Computed values

r2SCAN gives the (11-20) surface of Zn5SeTe4 (R3m) (8.5 Å film) an electron affinity of 3.3 eV.
PBEsol gives the (100) surface of CoNiAl2 (Pmma) (4.0 Å film) a computed band gap of 0.0 eV.
SCAN predicts that V_Sn^{0} in ilmenite cadmium metastannate (R-3) (40-atom supercell) has a net spin moment of the cell of 4 μB and a largest spin moment on one atom of 0.371 μB.
PBE gives Mg_Zn^{0} in ordered Mg0.5Zn0.5GeO3 (Pmc2_1) (vs. pure elements, 40 atoms/cell) a formation energy of -2.9 eV.